First-principles data

Ta2Si (I4/mcm, no. 140), free-standing wire, 0.64 nm across and running along [001],, 10 atoms/cell, cell formula Ta6Si4, 300 K, I ∥ wire axis / PBEsol + non-self-consistent spin-orbit coupling on rescaled r²SCAN geometries (remark: not checked against measurements; functionals differ widely on its moments; very sensitive to the Fermi level; run without spin, though it may be magnetic) / ballistic conductance Gb: 1.09 G₀ / G_ballistic/A: 0.269 ×10¹⁵ S/m² / conductance per unit cross section relative to bulk in the ballistic limit: 0.830 / relative conductivity σ/σ_bulk (constant-τ approximation, same τ for both): 0.438
PdSi (Pnma, no. 62), free-standing wire, 0.43 nm across and running along [001],, 6 atoms/cell, cell formula Pd3Si3, 300 K, I ∥ wire axis / RPBE on rescaled r²SCAN geometries (remark: not checked against measurements; partly reconstructed from the ideal cut; gapped, so only thermal carriers conduct and the value is very unsure) / ballistic conductance Gb: 0.000 G₀ / G_ballistic/A: 0.000 ×10¹⁵ S/m² / conductance per unit cross section relative to bulk in the ballistic limit: 0.0001 / relative conductivity σ/σ_bulk (constant-τ approximation, same τ for both): 0.000
Al2Pt (Fm-3m, no. 225), free-standing wire, 0.58 nm across and running along [100],, 9 atoms/cell, cell formula Al6Pt3, 300 K, I ∥ wire axis / PBEsol on rescaled r²SCAN geometries (remark: not checked against measurements; gapped, so only thermal carriers conduct and the value is very unsure) / ballistic conductance Gb: 0.0058 G₀ / G_ballistic/A: 0.0017 ×10¹⁵ S/m² / conductance per unit cross section relative to bulk in the ballistic limit: 0.0019 / relative conductivity σ/σ_bulk (constant-τ approximation, same τ for both): 0.0005
Ru2Si (Pnma, no. 62), free-standing wire, 0.58 nm across and running along [001],, 15 atoms/cell, cell formula Ru10Si5, 300 K, I ∥ wire axis / r²SCAN (remark: not checked against measurements; partly reconstructed from the ideal cut; magnetic here, unlike the bulk, perhaps spuriously; functionals differ widely on its moments; gapped, so only thermal carriers conduct and the value is very unsure) / ballistic conductance Gb: 0.0637 G₀ / G_ballistic/A: 0.0187 ×10¹⁵ S/m² / conductance per unit cross section relative to bulk in the ballistic limit: 0.0345 / relative conductivity σ/σ_bulk (constant-τ approximation, same τ for both): 0.0072
Al3Pt2 (P-3m1, no. 164), free-standing wire, 0.75 nm across and running along [10-10],, 20 atoms/cell, cell formula Al12Pt8, 300 K, I ∥ wire axis / PBEsol on rescaled r²SCAN geometries (remark: not checked against measurements; partly reconstructed from the ideal cut; a lower structure may have been missed; gapped, so only thermal carriers conduct and the value is very unsure) / ballistic conductance Gb: 0.457 G₀ / G_ballistic/A: 0.0812 ×10¹⁵ S/m² / conductance per unit cross section relative to bulk in the ballistic limit: 0.167 / relative conductivity σ/σ_bulk (constant-τ approximation, same τ for both): 0.0284
TiAl (P4/mmm), free-standing 0.93 nm diameter [110] nanowire, indices of the four-atom cell, 12 atoms per repeat, as Al6Ti6, 300 K, current along the wire / RPBE on rescaled r²SCAN geometries (remark: not checked against measurements; a lower magnetic state may have been missed) / Sharvin conductance at a Fermi-level offset of -0.2 eV: 4.77 G₀ / Sharvin conductance at a Fermi-level offset of -0.1 eV: 3.99 G₀ / Sharvin conductance at a Fermi-level offset of +0.1 eV: 3.77 G₀ / Sharvin conductance at a Fermi-level offset of +0.2 eV: 4.20 G₀
OsAl (Pm-3m), free-standing 0.48 nm diameter [100] nanowire, 4 atoms per repeat, as Al2Os2, 300 K, current along the wire / PBEsol + non-self-consistent spin-orbit coupling on rescaled r²SCAN geometries (remark: not checked against measurements) / Sharvin conductance at a Fermi-level offset of -0.2 eV: 3.62 G₀ / Sharvin conductance at a Fermi-level offset of -0.1 eV: 4.84 G₀ / Sharvin conductance at a Fermi-level offset of +0.1 eV: 3.40 G₀ / Sharvin conductance at a Fermi-level offset of +0.2 eV: 2.92 G₀
PtSi (Pnma, no. 62), free-standing wire, 0.98 nm across and running along [100],, 28 atoms/cell, cell formula Pt14Si14, 300 K, I ∥ wire axis / PBEsol on rescaled r²SCAN geometries (remark: not checked against measurements; partly reconstructed from the ideal cut) / ballistic conductance Gb: 3.08 G₀ / G_ballistic/A: 0.320 ×10¹⁵ S/m² / conductance per unit cross section relative to bulk in the ballistic limit: 0.712 / relative conductivity σ/σ_bulk (constant-τ approximation, same τ for both): 0.403
Ag (Fm-3m, no. 225), free-standing wire, 2.29 nm across and running along [110],, longitudinal transport at 300 K, 69 atoms per period / RPBE on rescaled r²SCAN geometries (remark: not checked against measurements) / ballistic conductance Gb: 47.8 G₀ / G_ballistic/A: 0.856 ×10¹⁵ S/m² / conductance per unit cross section relative to bulk in the ballistic limit: 0.988 / relative conductivity σ/σ_bulk (constant-τ approximation, same τ for both): 0.909
AlNb3 (Pm-3n, no. 223), free-standing wire, 0.92 nm across and running along [110],, 28 atoms/cell, cell formula Al7Nb21, 300 K, I ∥ wire axis / r²SCAN (remark: not checked against measurements; magnetic here, unlike the bulk, perhaps spuriously; functionals differ widely on its moments) / Sharvin conductance at a Fermi-level offset of -0.2 eV: 1.78 G₀ / Sharvin conductance at a Fermi-level offset of -0.1 eV: 1.54 G₀ / Sharvin conductance at a Fermi-level offset of +0.1 eV: 1.08 G₀ / Sharvin conductance at a Fermi-level offset of +0.2 eV: 1.41 G₀